compound  symmetry  system  functional  result
Fe-Co-Pd compound FeCoPd$_6$  P4/mmm, #123  -  PBEsol  lattice constant a 3.809 Å; lattice constant c 7.630 Å; density 11.30 g/cm³; mean distance to the nearest neighbour 2.693 Å; shortest distance from Co to its first shell of neighbours 2.692 Å; longest distance from Co to its first shell of neighbours 2.694 Å
AlCo3  Pm-3m  -1.5% biaxial strain in the (001) plane  PBEsol+DMFT  largest lasting moment of a d shell in the paramagnet 0.579 μB; largest instantaneous moment of a d shell 1.511 μB; mass enhancement of the quasiparticles 1.956
Ba-Li-Y compound BaLi$_4$Y$_4$  I4/mmm, #139  -  r2SCAN  energy of formation 0.3 eV/atom
Ga3Se2S  P3m1  -  PET-OMat-S+D3(BJ) (machine-learned potential)  volume 23 Å³/atom